Computed values

Task: estimate the PBEsol result for CGeHfNb (space group P-3m1).
Answer: volume 14.8 Å³/atom

Task: estimate the PBEsol result for indium gallium aluminum antimonide (In2Ga4AlSb7) (space group R3m) (+3% isotropic strain within the (11-20) plane).
Answer: volume 31.7 Å³/atom

Task: estimate the r²SCAN result for HgCdSTe (space group R3m).
Answer: volume 30.4 Å³/atom

Task: estimate the LDA result for chromium palladium aluminum sulfide (Cr4PdAlS8) (space group F-43m) (parallel magnetic moments).
Answer: volume 16.7 Å³/atom